Calculated properties

[DFT-r2SCAN] La2Ni3Si2 [C2/m, monoclinic]: electrons per atom (filled shells, Si 3p) = 3.0, band centre from the Fermi level (filled shells, Si 3p) = -3.29 eV
[r2SCAN+rVV10] Rb2PuZrSe4 [P2/m, monoclinic]: electrons per atom (filled shells, Rb 4p) = 6.0, band centre from the Fermi level (filled shells, Rb 4p) = -12.60 eV, electrons per atom (filled shells, Pu 6d) = 2.0, electrons per atom (filled shells, Pu 5f) = 5.5, band centre from the Fermi level (filled shells, Pu 5f) = -1.01 eV, electrons per atom (filled shells, Zr 4d) = 2.7
[DFT-r2SCAN] ScAu4In [Cmmm]: electrons per atom (filled shells, In 5p) = 2.5, band centre from the Fermi level (filled shells, In 5p) = -3.95 eV
[r2SCAN+rVV10] K2BaCdAs2 [Pmc21, orthorhombic]: electrons per atom (filled shells, K 3p) = 6.0, band centre from the valence band top (filled shells, K 3p) = -14.81 eV, electrons per atom (filled shells, Ba 5p) = 6.0, band centre from the valence band top (filled shells, Ba 5p) = -12.99 eV, electrons per atom (filled shells, Cd 4d) = 10, band centre from the valence band top (filled shells, Cd 4d) = -8.43 eV